PbRuO3 (Pm-3m) by r2SCAN → magnetic moment 0.4 Bohr magnetons per atom
double perovskite Ba2LuNbO6 by PBE0 → calculated minimum direct energy gap 5.174 eV
CdSnO3 (C2/m), -1% equibiaxial strain in (001) by PBE → strain energy per atom 1.471 meV/atom, average in-plane stress (σxx + σyy)/2 (tensile > 0) -1.443 GPa
Sn2Ge3SiN8 (Pm) by PBE → lattice constant a 8.214 Å, cell length b 3.189 Å, lattice parameter c 8.269 Å, ρ 5.189 g cm⁻³, average distance from each atom to its closest neighbor 1.851 Å, conventional unit-cell parameter β 118.4 deg
SbAlNP (P3m1) by r2SCAN → volume per atom 20 Å3/atom
ordered In0.375Ga0.25Al0.375N (Pm) by r2SCAN → lattice constant a 5.761 Å, cell length b 3.271 Å, lattice parameter c 10.59 Å, ρ 5.633 g cm⁻³, average distance from each atom to its closest neighbor 1.940 Å, conventional unit-cell parameter β 90.07 deg
AgScO2 (P3m1) by MACE-MPA-0 (machine-learned potential) (remark: doubtful: the cell is unstable against strain in DFT) → GH 13.25 GPa, Young's modulus E in the Hill approximation 37.50 GPa, single-crystal elastic constant C11 114.4 GPa, single-crystal elastic constant C12 78.48 GPa, single-crystal elastic constant C13 54.70 GPa, single-crystal elastic constant C33 82.84 GPa
ordered Sn0.75Si0.25C (P-43m), -1.6% equibiaxial strain in (001) by LDA → static relative permittivity 13
BaReO3 (P63mc), -1% biaxial strain in the (0001) plane by PET-OMAD-S (machine-learned potential) → volume per atom 15 Å3/atom
ordered Ba0.5Ca0.5TiO3 (Fm-3m), using the BaSrTi2O6 cell parameters by PBE → GH 100.5 GPa, Young's modulus E in the Hill approximation 247.8 GPa, single-crystal elastic constant C11 276.7 GPa, single-crystal elastic constant C12 93.87 GPa, single-crystal elastic constant C44 107.0 GPa
Bi3V3N8 (Pm) by PET-OMAD-S (machine-learned potential) → formation energy -0.1 eV per atom
ordered Sc0.5In0.25Al0.25N (R-3m) by r2SCAN → calculated minimum direct energy gap 2.580 eV